DFT results

MgCdZnS$_3$ (space group R3m, rhombohedral) (+2% uniaxial strain along [11-20]) was studied in r2SCAN, where its strain energy equals 1.661 meV per atom and its uniaxial stress (+ tensile, − compressive) equals 1.171 GPa.

Within PBEsol, CdZnSe$_2$ (space group R3m, rhombohedral) (+1% biaxial strain in the (0001) plane) is found to have a strain energy of 1.250 meV per atom and a half-trace of the in-plane stress tensor (compression negative) of 0.953 GPa.

Within PET-OMat-S (machine-learned potential), MgTe (space group F-43m) (+1.6% biaxial strain in the (001) plane) is found to have a strain energy of 1.381 meV per atom and a half-trace of the in-plane stress tensor (compression negative) of 0.441 GPa.

Within rev-vdW-DF2, TeSe2 (space group C2) (-1.5% biaxial strain in the (010) plane) is found to have a strain energy of 2.700 meV per atom and a half-trace of the in-plane stress tensor (compression negative) of -1.045 GPa.

Sr$_2$SSe (space group P4/mmm, tetragonal) (-0.75% biaxial strain in the (110) plane) was studied in r2SCAN, where its strain energy equals 1.452 meV per atom and its half-trace of the in-plane stress tensor (compression negative) equals -0.970 GPa.

Within r2SCAN, MgBe$_2$ZnS$_4$ (space group P$\bar{4}$2m, tetragonal) (+1% biaxial strain in the (001) plane) is found to have a strain energy of 1.224 meV per atom and a half-trace of the in-plane stress tensor (compression negative) of 1.099 GPa.

ZnIn2SnO6 (space group R3) (+2.4% uniaxial strain along [0001]) was studied in MACE-MPA-0 (machine-learned potential), where its strain energy equals 3.315 meV per atom and its uniaxial stress (+ tensile, − compressive) equals 3.530 GPa.

Cs$_3$PS$_3$ (space group R3m, rhombohedral) (-1.5% uniaxial strain along [1-100]) was studied in LDA, where its strain energy equals 0.581 meV per atom and its uniaxial stress (+ tensile, − compressive) equals -0.364 GPa.

In3GaP3As (space group Pm) (-1.5% biaxial strain in the (001) plane) was studied in PBEsol, where its strain energy equals 4.613 meV per atom and its half-trace of the in-plane stress tensor (compression negative) equals -2.018 GPa.

Within r2SCAN, chalcopyrite zinc tin diphosphide (+0.8% biaxial strain in the (100) plane) is found to have a strain energy of 1.028 meV per atom and a half-trace of the in-plane stress tensor (compression negative) of 0.899 GPa.

Within Stillinger-Weber (force field), Cd5HgSe4Te2 (space group P3m1) (+4.5% uniaxial strain along [11-20]) is found to have a strain energy of 11.53 meV per atom and a uniaxial stress (+ tensile, − compressive) of 2.749 GPa.

Within EAM (force field), Ta4Mo (space group R-3m) (+0.75% uniaxial strain along [11-20]) is found to have a strain energy of 0.661 meV per atom and a uniaxial stress (+ tensile, − compressive) of 1.624 GPa.

Mg$_2$Cd$_4$S$_3$Se$_3$ (space group P3m1, trigonal) (+1% biaxial strain in the (0001) plane) was studied in PET-MAD-S 1.6 (machine-learned potential), where its strain energy equals 1.415 meV per atom and its half-trace of the in-plane stress tensor (compression negative) equals 0.854 GPa.

BaMgCu2P2 (space group P-3m1) (+0.5% biaxial strain in the (11-20) plane) was studied in HSE06, where its strain energy equals 0.441 meV per atom and its half-trace of the in-plane stress tensor (compression negative) equals 0.742 GPa.

MgZn$_2$O$_3$ (space group P3m1, trigonal) (+3% biaxial strain in the (0001) plane, other dimensions held) was studied in rigid-ion Morse (force field), where its strain energy equals 19.92 meV per atom and its half-trace of the in-plane stress tensor (compression negative) equals 8.396 GPa.

CaCuTeF (space group P4/nmm, tetragonal) (-0.75% biaxial strain in the (001) plane) was studied in SevenNet-0 (machine-learned potential), where its strain energy equals 0.571 meV per atom and its half-trace of the in-plane stress tensor (compression negative) equals -0.643 GPa.

Within r2SCAN+rVV10, indium orthovanadate (space group Cmcm, orthorhombic) (+2.25% shear strain between [010] and [001]) is found to have a strain energy of 1.036 meV per atom and a σ$_{shear}$ of 1.105 GPa.

Within LDA, Cu$_2$HgGeS$_2$Te$_2$ (space group C2, monoclinic) (+2% biaxial strain in the (010) plane, other dimensions held) is found to have a strain energy of 7.830 meV per atom and a half-trace of the in-plane stress tensor (compression negative) of 2.761 GPa.

RbCaH$_2$F (space group P4/mmm, tetragonal) (+1.6% uniaxial strain along [100], other dimensions held) was studied in N12, where its strain energy equals 0.392 meV per atom and its uniaxial stress (+ tensile, − compressive) equals 0.819 GPa.

Al$_5$P$_4$As (space group I$\bar{4}$m2, tetragonal) (-3.6% uniaxial strain along [100]) was studied in PBEsol, where its strain energy equals 10.80 meV per atom and its uniaxial stress (+ tensile, − compressive) equals -4.613 GPa.

ZnWO4 (space group P2/c) (-1% uniaxial strain along [010]) was studied in MACE-MPA-0+D3(BJ) (machine-learned potential), where its strain energy equals 0.510 meV per atom and its uniaxial stress (+ tensile, − compressive) equals -1.466 GPa.

Within PBEsol, CdInPSe (space group R3m, rhombohedral) (-4.5% uniaxial strain along [0001], other dimensions held) is found to have a strain energy of 18.51 meV per atom and a uniaxial stress (+ tensile, − compressive) of -4.913 GPa.

InGa$_3$N$_4$ (space group Amm2, orthorhombic) (-2% biaxial strain in the (001) plane) was studied in PBEsol, where its strain energy equals 7.467 meV per atom and its half-trace of the in-plane stress tensor (compression negative) equals -4.625 GPa.

Within PBEsol, Ga5AlP2As4 (space group R3) (+3.6% uniaxial strain along [1-100], other dimensions held) is found to have a strain energy of 11.52 meV per atom and a uniaxial stress (+ tensile, − compressive) of 4.546 GPa.